{"formula": "CrRh2Pd", "sg": "R-3m", "xc": "r2SCAN with spin–orbit coupling", "orbital contribution to the Cr magnetic moment with spins oriented along [0.50 1 0.03] [μB]": 0.018, "orbital contribution to the Rh magnetic moment with spins oriented along [0.50 1 0.03] [μB]": 0.012, "orbital contribution to the Cr magnetic moment with spins oriented along the a axis [μB]": 0.021}
{"formula": "EuCd2", "sg": "Imma", "xc": "r2SCAN+U", "paramagnetic Curie–Weiss temperature [K]": 78, "expt.": "Curie-Weiss temperature 50 K"}
{"formula": "Se43Ge37In20 glass", "xc": "r2SCAN", "remark": "a learned potential made the glass", "zero-frequency dielectric constant": 23.748}
{"formula": "Mg4AuZn", "sg": "I422", "case": "197Au Mössbauer spectroscopy", "xc": "r2SCAN", "quadrupolar splitting for Au [mm/s]": -1.07, "Vzz at the Au nucleus [×10²¹ V/m²]": -10.0, "EFG asymmetry parameter η at the Au site": 0.00}
{"formula": "rhombohedral antimony selenide", "case": "free carriers (electrons)", "xc": "r2SCAN with spin–orbit coupling", "remark": "The undoped crystal's own electrons and holes change the coefficient by 10 μV/K or more up to 10¹⁸ per cm³ at 300 K, up to 10¹⁹ at 600 K and up to 10¹⁹ at 900 K, and the second set's often at heavier doping and lower temperature too. Those values, of which some even have their sign reversed, hang on the gap, and on giving electrons and holes the same relaxation time. r2SCAN usually makes a gap too narrow. HSE06 gives these bands a gap of 0.19 eV", "peak relaxation-time-normalized power factor at 600 K [×10¹⁰ W/(m K² s)]": 19, "peak relaxation-time-normalized power factor at 900 K [×10¹⁰ W/(m K² s)]": 47}
{"formula": "Pd8Au2Te", "sg": "Immm", "xc": "r2SCAN", "Vzz at the Au nucleus [×10²¹ V/m²]": 1.60, "EFG asymmetry parameter η at the Au site": 0.68, "absolute value of the nuclear quadrupole coupling constant of gold [MHz]": 21.1, "highest zero-field quadrupole resonance frequency of the Au nuclei [MHz]": 11.3}
{"formula": "V2MnFe", "sg": "Fm-3m", "xc": "r2SCAN", "remark": "may be wrong, to judge by measurements", "spin wave stiffness D [meV Å²]": 9020, "exchange stiffness coefficient [pJ/m]": 67}
{"formula": "Mg3ZnAl", "sg": "C2/m", "xc": "r2SCAN", "C46 [GPa]": -0.3}
{"formula": "Ge3As2Te6", "sg": "R3m", "xc": "HSE06 with spin–orbit coupling", "undoped Seebeck coefficient at 300 K [μV K⁻¹]": 46}
{"formula": "Ga4GeSb2Te", "sg": "I-42m", "case": "Te vacancy", "xc": "HSE06", "(2+/0) thermodynamic transition level above the valence band edge [eV]": 0.26, "(2+/0) thermodynamic transition level below the conduction band edge [eV]": 0.65}
{"formula": "HoTaO4", "sg": "C2/c", "case": "Mg on Ho's site", "xc": "r2SCAN with HSE06 band edges", "emission linewidth at 300 K for electron capture by the 0 charge state [eV]": 0.71}
{"formula": "zinc-blende AlP", "sg": "F-43m", "xc": "r2SCAN", "remark": "signs depend on the cell's orientation", "linear EO (Pockels) coefficient r41 [pm/V]": -0.80}